Q: What does SevenNet-0 (machine-learned potential) give for cubic CoPd7 in #225?
A: The B_0 is 168 GPa.

Task: estimate the PBEsol result for trigonal Y3As2Bi in #164.
Answer: cell volume per atom 25.8 Å³/atom

Q: What does vdW-DF3-opt2 give for rhombohedral Sr3Ca5Ni2S12 in #155 (-2.4% (11-20) biaxial strain) (remark: doubtful: the gap is so narrow that the bands may be inverted)?
A: The CBM effective mass is 0.54 mₑ.

Q: What does MACE-MPA-0 (machine-learned potential) give for Ag4In3 in I4/mmm?
A: The cell volume per atom is 20.7 Å³/atom.

Task: estimate the PBEsol+DMFT result for cubic CoPt3 in #221.
Answer: largest local d moment surviving at long times in the paramagnet 1.673 μB, max. d-shell μ_inst 1.944 μB and mass enhancement factor 3.480

Task: estimate the PBEsol result for tetragonal TiCr2Ag9 in #123 (with the lattice vectors of TiCr2Pt9).
Answer: polycrystalline transverse sound velocity 2.210 km/s and Debye temperature from elastic constants 304.6 K

Task: estimate the r²SCAN result for NiFeSb2O8 in Cmmm (remark: doubtful).
Answer: magnetization M 0.37 Bohr magnetons per atom

Task: estimate the SOGGA result for orthorhombic CdZrO3 in #62.
Answer: cell volume per atom 12.5 Å³/atom

Task: estimate the PET-MAD-S 1.6+D3(BJ) (machine-learned potential) result for trigonal TiSn3SSe7 in #156 (-0.75% (0001) biaxial strain).
Answer: cell volume per atom 24.5 Å³/atom

Task: estimate the r2SCAN+D3(BJ) result for monoclinic Sn2VSe5S in #8.
Answer: density of states within about 0.2 eV of the Fermi energy 0.223 states/eV per atom, spin polarisation of the electronic states near the Fermi level 78.16 % and largest on-site spin moment 1.337 μB

Task: estimate the PET-OMat-S (machine-learned potential) result for orthorhombic Zr2Ru3PtSi2Ge in #38.
Answer: heat of formation -0.71 eV/atom

Task: estimate the PET-OMat-S (machine-learned potential) result for monoclinic C3Si7 in #8.
Answer: cell volume per atom 13.7 Å³/atom

Task: estimate the r²SCAN result for orthorhombic SrNi3O4 in #65.
Answer: cell volume per atom 13.0 Å³/atom

Task: estimate the PET-OMat-S (machine-learned potential) result for CuInSn in R-3m (remark: without LO-TO splitting).
Answer: highest phonon wavenumber at q = 0 (without LO–TO splitting) 143 1/cm

Task: estimate the SevenNet-0 (machine-learned potential) result for MnAu3Ga in P21/m.
Answer: lowest zone-center optical phonon frequency (negative if imaginary) 23.33 1/cm

Q: What does PBEsol give for monoclinic LuC2 in #12?
A: The density of states within about 0.2 eV of the Fermi energy is 0.107 states/eV per atom, the Voigt–Reuss–Hill shear modulus is 64.60 GPa, the modulus of elasticity (Hill average) is 165.9 GPa, the VRH Poisson's ratio is 0.284, the polycrystalline longitudinal sound velocity is 4.820 km/s and the polycrystalline transverse sound velocity is 2.646 km/s.

Q: What does rVV10 give for monoclinic C6Cl4O6Ru2 in #12 (external pressure of 2 GPa) (remark: doubtful)?
A: The CBM effective mass is 2.36 mₑ.

Q: What does HISS give for Hf6SnBi2 in P-62m?
A: The calculated band gap is 0.00 eV.

Q: What does r²SCAN give for tetragonal MnNi2In3 in #123?
A: The cell volume per atom is 16.1 Å³/atom.

Task: estimate the r²SCAN result for orthorhombic ordered CdS0.6Te0.4 in #44.
Answer: cell volume per atom 29.0 Å³/atom

Task: estimate the TASK result for monoclinic RbKOsO2F4 in #8 (external pressure of 4 GPa).
Answer: calculated band gap 1.90 eV

Q: What does r²SCAN give for Sc2SSe2 in I41md (at 2 GPa)?
A: The calculated minimum direct band gap is 2.422 eV.

Task: estimate the MACE-MPA-0+D3(BJ) (machine-learned potential) result for monoclinic Ag4HgGe2O7 in #9.
Answer: B_0 65 GPa

Q: What does PBEsol give for orthorhombic Cr2TaMoC4 in #25 (ordered Pmm2 structure with 44% unlike-atom pairs)?
A: The calculated band gap is 0.00 eV.